First-principles data

## RhSi (space group Pnma), substitutional platinum on the rhodium site (Pt_Rh)
GGA-PBEsol results
remark: not checked against measurements
formation energy relative to that of Pt's most stable site (extreme Rh-rich limit, where a native defect costs no energy): 0.47 eV
formation energy relative to that of Pt's most stable site (extreme Si-rich limit, where a native defect costs no energy): 0.00 eV
formation energy relative to that of Pt's most stable site (chemical potentials midway between their two extremes): 0.00 eV